{"formula": "BNT (NaBiTi2O6)", "sg": "C2/m, #12", "case": "+2% biaxial strain in the (100) plane, other dimensions held", "xc": "r2SCAN meta-GGA", "average nearest-neighbor distance [Å]": 1.956, "shortest bond length from Bi to its first coordination sphere [Å]": 2.333, "largest Bi–ligand distance in the first coordination shell [Å]": 2.388}
{"formula": "O6Si2Sn", "sg": "C222, #21", "case": "on the lattice of TiSi2O6", "xc": "GGA-PBE", "average nearest-neighbor distance [Å]": 1.652, "average of the 4 shortest interatomic distances from the Sn site [Å]": 1.935}
{"formula": "Al12Mo", "sg": "Im-3, #204", "case": "+2.25% shear strain between [110] and [001]", "xc": "GGA-PBEsol", "average nearest-neighbor distance [Å]": 2.715, "shortest bond length from Mo to its first coordination sphere [Å]": 2.701, "largest Mo–ligand distance in the first coordination shell [Å]": 2.731}
{"formula": "As7Ga4In3", "sg": "R3m, #160", "case": "on the lattice of In3Ga4P7", "xc": "GGA-PBEsol", "average nearest-neighbor distance [Å]": 2.407, "average of the 4 shortest interatomic distances from the As site [Å]": 2.441}
{"formula": "platinum monosilicide (PtSi)", "sg": "Pnma, #62", "case": "on the lattice of TiSi", "xc": "DFT-LDA", "average nearest-neighbor distance [Å]": 2.409, "average of the 7 shortest interatomic distances from the Pt site [Å]": 2.551}
{"formula": "Al2GaN3", "sg": "C222, #21", "case": "+3% biaxial strain in the (100) plane, other dimensions held", "xc": "r2SCAN meta-GGA", "average nearest-neighbor distance [Å]": 1.938, "shortest bond length from N to its first coordination sphere [Å]": 1.925, "largest N–ligand distance in the first coordination shell [Å]": 1.992}
{"formula": "KNaNbO6Ta", "sg": "Pmmm, #47", "case": "-2.4% biaxial strain in the (100) plane, other dimensions held", "xc": "GGA-PBEsol", "average nearest-neighbor distance [Å]": 2.104, "shortest bond length from Ta to its first coordination sphere [Å]": 1.940, "largest Ta–ligand distance in the first coordination shell [Å]": 1.983}
{"formula": "Sc3Ga2N5", "sg": "C2/m", "case": "-2.25% biaxial strain in the (100) plane, other dimensions held", "xc": "GGA-PBEsol", "average nearest-neighbor distance [Å]": 2.125, "shortest bond length from Sc to its first coordination sphere [Å]": 2.141, "largest Sc–ligand distance in the first coordination shell [Å]": 2.226}